In4Al2P5As (Cm) / DFT-PBEsol / calculated largest gap near E_F: 1.096 eV / calculated HOMO-LUMO gap: 1.096 eV
Föppl-structure LiO, Cu_Li (site 2 of 2), 6.25% Cu-doped / DFT-r2SCAN / maximum site-projected spin moment: 0.202 Bohr magnetons
Rh4GaAl3 (P4/mmm), Ru substituting for Rh, 1 in 16 / DFT-PBEsol / density of electronic states g(E) within roughly 0.4 eV on either side of the Fermi level: 0.286 states/eV per atom
In5Al2P4Sb3 (Cm), In_Al^0 (next to 4 P), 42-site supercell, all Δμ = 0 relative to the elemental phases / rev-vdW-DF2 (remark: doubtful: it includes the strain energy of another functional's geometry) / formation energy E_f: 0.4 eV
La6In2N, (111) slab, ca. 12 Å thick, in the ordered crystal's own setting, outermost In sites occupied by Tl / HSE03 / calculated VBM–CBM gap: 0.0 eV
SrB2F8 (C2/m), Si substituting for B, 1 in 8 / DFT-r2SCAN / net μ_spin per cell: 1 Bohr magnetons / maximum site-projected spin moment: 0.160 Bohr magnetons
CaMgNbN3 (C2) / WC (remark: doubtful: it includes the strain energy of another functional's geometry) / E_form: -1.1 eV/atom
Ga5AlN3As3 (P31m) / DFT-PBEsol / density of electronic states g(E) within roughly 0.4 eV on either side of the Fermi level: 0.150 states/eV per atom
HfCo4Ag (F-43m), Ni_Co, on 1 of 16 sublattice sites / DFT-PBEsol / density of electronic states g(E) within roughly 0.4 eV on either side of the Fermi level: 1.209 states/eV per atom / spin polarization near the Fermi level: -57.08 % / net μ_spin per cell: 16.91 Bohr magnetons / maximum site-projected spin moment: 1.272 Bohr magnetons
Ca2BiS (11-20) surface (R-3m), 4.0-Å-thick slab / DFT-HSE06 (remark: doubtful) / electron affinity χ: 2.7 eV
Na2CdTiO4 (I-4), (100) surface, 7.6 Å film / DFT-HSE06 / electron affinity χ: 3.2 eV
Mg2AgInS4 (Fmm2) / DFT-HSE06 / volume per atom: 24 Å^3/atom
TiSnSb (100) surface (Fddd), 8.2-Å-thick slab / DFT-r2SCAN / electron work function: 4.3 eV
LuHCl, O_H in a sheet, on 1 of 8 sublattice sites / DFT-PBEsol (remark: doubtful: the moment doesn't fit the electron count, so bands are partly filled on this k-mesh) / net μ_spin per cell: 0.555 Bohr magnetons / maximum site-projected spin moment: 0.028 Bohr magnetons
Ca2Zn3Ge (010) surface (Pmc2_1), 7.7-Å-thick slab / DFT-PBEsol / electron work function: 2.8 eV
monoclinic In2Ge2O7, Si_Ge, 16.7% Si-doped / evGW0@PBEsol / calculated largest gap near E_F: 4.296 eV / calculated HOMO-LUMO gap: 4.296 eV [lab value: undoped In2Ge2O7 (C2/m): band gap 4.43 eV]
CaNiRuGe2 (I-4m2) / vdW-DF-C09 (remark: doubtful: it includes the strain energy of another functional's geometry) / E_form: -0.5 eV/atom
ZnInNO (Pmc2_1), Ga_In, on 1 of 8 sublattice sites / DFT (LDA) / calculated HOMO-LUMO gap: 0.044 eV
HfTi2Sb (001) surface (Cmcm), 3.9-Å-thick slab / DFT-r2SCAN / electron work function: 4.0 eV
ZrNb2Ti3Ge2Si (Amm2) / DFT (LDA) (remark: doubtful: it includes the strain energy of another functional's geometry) / ΔE_mix vs. P-62m Zr3Ti3Ge2Si and P-62m Nb3Ti3Ge2Si: -12.59 meV per atom
Hf2TiNi2 (001) surface (Immm), 8.4-Å-thick slab / PET-OMat-S (machine-learned potential) / surface energy per unit area: 1.6 J m-2
TaSn2S2Se4 (C2/m), sheet, 1 layer / HSE06+D3(BJ) / calculated VBM–CBM gap: 0.0 eV
TiRh3 (10-11) surface (P6_3/mmc), 9.5-Å-thick slab / TASK / density of electronic states g(E) within roughly 0.2 eV on either side of the Fermi level: 0.824 states/eV per atom
Y2ZrPd9 (P4/mmm), Pt_Pd (site 4 of 4), on 1 of 18 sublattice sites / SevenNet-0 (machine-learned potential) / ΔE_sub: -0.3 eV